## clean Si(111)-2×2 with adatoms, band of the rock of BH2 bonded to Si (one mode per cell) at the reacting site after the step BH3(g) → BH2* + H* (at an adatom and the nearest rest atom (bare Si and bare Si)), 1.5 nm² cell
rev-vdW-DF2 results
remark: the product may have lower forms
harmonic wavenumber: 604 cm-1